Simulation summary

Formula; Space group; Case; Functional; Elastic strain energy [meV/atom]; Uniaxial stress σ (positive in tension) [GPa]
hexagonal SnC; P63mc, no. 186; +0.8% uniaxial deformation along [11-20]; SevenNet-0 (machine-learned potential); 0.660; 1.604